crystal; space group; functional; result
WMoSe3Te; No. 156; HSE06; calculated smallest direct gap 1.216 eV
purple plague (AuAl2); -; PBEsol; "density of states within about 0.2 eV of the Fermi level 0.302 states/eV per atom; mean Fermi velocity 10.95 10⁵ m/s; shear modulus (Hill average) 41.51 GPa; Young's modulus (Hill average) 111.2 GPa; elastic constant C11 154.1 GPa; elastic constant C12 95.63 GPa"
fcc scandium dihydride; -; LDA; "density of states within about 0.2 eV of the Fermi level 0.247 states/eV per atom; mean Fermi velocity 5.406 10⁵ m/s"
In2PSb; No. 115; r2SCAN; volume 30.2 Å³/atom